First-principles data

We ran r2SCAN+rVV10 on Va_Se (q = 0) in CoSe [P-3m1, trigonal] (36-atom cell) (remark: doubtful: the cells may be in different spin or electronic states, so their differences needn't come from the stated change) and found that its density of states within about 0.4 eV of the Fermi level is 0.704 states/eV per atom and its net spin moment of the cell is 36.16 μB.

We ran r2SCAN on Nb2C [Pnnm, orthorhombic] and found that its density of states within about 0.4 eV of the Fermi level is 0.425 states/eV per atom.

We ran r2SCAN on Va_Cu (q = 0) in Ag4CuIn [P4/mmm, tetragonal] (24-atom cell) and found that its density of states within about 0.4 eV of the Fermi level is 0.300 states/eV per atom.

When Ta2RuPt [I4/mmm] is calculated with HSE06, the density of states within about 0.4 eV of the Fermi level is 0.584 states/eV per atom.

When I substituting for Te (next to 1 Ag and 3 Pt) in Pt3Ag3Te8 [R-3m] (1 in 16) is calculated with r2SCAN+SOC, the density of states within about 0.4 eV of the Fermi level is 0.552 states/eV per atom.

When Va_Bi (q = 0) in Sc2Zr2BiAs [I4mm, tetragonal] (30-atom cell) is calculated with r2SCAN, the density of states within about 0.4 eV of the Fermi level is 0.928 states/eV per atom.

When Co_Ni in RhNiSi2 [P4mm, tetragonal] (1 in 8) is calculated with SOGGA, the density of states within about 0.4 eV of the Fermi level is 0.449 states/eV per atom.

We ran AM05 on Mg_Si in Co3Si [P6_3/mmc, hexagonal] (1 in 6) (remark: doubtful: the cells may be in different spin or electronic states, so their differences needn't come from the stated change) and found that its density of states within about 0.4 eV of the Fermi level is 1.346 states/eV per atom.